* Zr4CoSi (P4/mcc): r²SCAN average Bader volume of Zr 18.2 Å^3, average Bader volume of Co 19.2 Å^3, average Bader volume of Si 22.0 Å^3
* As2BaTe4 (Fdd2, No. 43): r2SCAN+rVV10 average Bader volume of Ba 28.6 Å^3, average Bader volume of As 26.2 Å^3, average Bader volume of Te 37.9 Å^3
* LaScTe2 (R3m, No. 160): r2SCAN+rVV10 average Bader volume of La 27.1 Å^3, average Bader volume of Sc 12.5 Å^3, average Bader volume of Te 38.8 Å^3
* NbRhZn2 (F-43m): r²SCAN average Bader volume of Nb 14.0 Å^3, average Bader volume of Rh 18.9 Å^3, average Bader volume of Zn 12.8 Å^3
* Cu3Ga8Mo2 (I-43d, No. 220): r²SCAN average Bader volume of Mo 16.1 Å^3, average Bader volume of Cu 14.0 Å^3, average Bader volume of Ga 17.1 Å^3
* SbSe6Sn2 (C2/m, No. 12): r2SCAN+rVV10 average Bader volume of Sn 16.7 Å^3, average Bader volume of Sb 19.6 Å^3, average Bader volume of Se 30.9 Å^3
* BRh3Sn (P4/mbm, No. 127): r²SCAN average Bader volume of Rh 15.8 Å^3, average Bader volume of Sn 15.8 Å^3, average Bader volume of B 6.3 Å^3
* Au2BiPd6 (C2/m, No. 12): r²SCAN average Bader volume of Pd 15.8 Å^3, average Bader volume of Au 18.1 Å^3, average Bader volume of Bi 18.4 Å^3
* CrMg6O8Zn (P4/mmm, No. 123): r2SCAN+U average Bader volume of Mg 4.5 Å^3, average Bader volume of Zn 8.6 Å^3, average Bader volume of Cr 9.0 Å^3, average Bader volume of O 13.5 Å^3
* Bi4S7Sr (Cm, No. 8): r2SCAN+rVV10 average Bader volume of Sr 18.7 Å^3, average Bader volume of Bi 23.0 Å^3, average Bader volume of S 29.4 Å^3
* CNiZr3 (Cmcm, No. 63): r²SCAN average Bader volume of Zr 15.4 Å^3, average Bader volume of Ni 22.6 Å^3, average Bader volume of C 14.8 Å^3
* C3NbTi5 (C2/m, No. 12): r²SCAN average Bader volume of Ti 11.5 Å^3, average Bader volume of Nb 19.0 Å^3, average Bader volume of C 14.5 Å^3
* GaInSn (I4mm, No. 107): r²SCAN average Bader volume of In 24.4 Å^3, average Bader volume of Ga 20.7 Å^3, average Bader volume of Sn 26.7 Å^3
* CsKSe3Si (C2/m, No. 12): r2SCAN+rVV10 average Bader volume of Cs 39.0 Å^3, average Bader volume of K 22.9 Å^3, average Bader volume of Si 8.7 Å^3, average Bader volume of Se 42.5 Å^3
* Fr3Se2Te2 (P-1, No. 2): r2SCAN+rVV10 average Bader volume of Fr 44.6 Å^3, average Bader volume of Te 49.4 Å^3, average Bader volume of Se 40.3 Å^3
* In4PtY (Cmcm, No. 63): r²SCAN average Bader volume of Y 17.9 Å^3, average Bader volume of Pt 25.4 Å^3, average Bader volume of In 23.7 Å^3
* AgSc2Sn3 (C2/c, No. 15): r²SCAN average Bader volume of Sc 12.9 Å^3, average Bader volume of Ag 20.9 Å^3, average Bader volume of Sn 29.1 Å^3
* C12H12Br4N2O4 (C2/c): r2SCAN+rVV10 average Bader volume of C 7.6 Å^3, average Bader volume of H 6.0 Å^3, average Bader volume of O 15.8 Å^3, average Bader volume of N 10.9 Å^3, average Bader volume of Br 33.9 Å^3
* AuFeZr3 (Fmmm, No. 69): r²SCAN average Bader volume of Zr 16.9 Å^3, average Bader volume of Fe 20.1 Å^3, average Bader volume of Au 28.2 Å^3
* RhAgZn6 (Pmm2): r²SCAN average Bader volume of Rh 18.0 Å^3, average Bader volume of Ag 17.4 Å^3, average Bader volume of Zn 12.9 Å^3
* C7H4N2O2Se (P2_1, No. 4): r2SCAN+rVV10 average Bader volume of C 10.6 Å^3, average Bader volume of H 6.0 Å^3, average Bader volume of O 16.3 Å^3, average Bader volume of N 14.9 Å^3, average Bader volume of Se 24.4 Å^3
* Au3Ga2 (Pnma, No. 62): r²SCAN average Bader volume of Au 21.1 Å^3, average Bader volume of Ga 13.4 Å^3
* Rb2LiRh3F12 (R-3m): r²SCAN average Bader volume of Rb 29.4 Å^3, average Bader volume of Li 2.9 Å^3, average Bader volume of Rh 12.1 Å^3, average Bader volume of F 14.2 Å^3